{"formula": "Nd3Ni13B2", "sg": "P6/mmm", "xc": "r²SCAN", "absorption of a small sphere in water (400 to 700 nm) [μm²/μm³]": 16, "absorption of a small sphere in water (700 to 1350 nm) [μm²/μm³]": 4.0}
{"formula": "C4H12Cu3N20", "sg": "P-1", "xc": "r2SCAN+rVV10", "energy above hull [meV/atom]": 399, "cohesive energy [eV/atom]": 4.07, "density [g/cm³]": 2.21}